Calculated properties

| crystal | case | theory | remark | stable charge across the gap of In0.5Ga0.5As [e] |
|---|---|---|---|---|
| As dangling bond (backed by one As, one Ga and one In) with Se in place of the As near the interface of Al2O3 on As-terminated In0.5Ga0.5As(001) | at a depth of 0.9 Å in In0.5Ga0.5As, measured from interface 1 between its upper As-terminated (001) face and Al2O3 | DFT-r2SCAN | one site in one model; shallow levels aren't counted | 0.00 |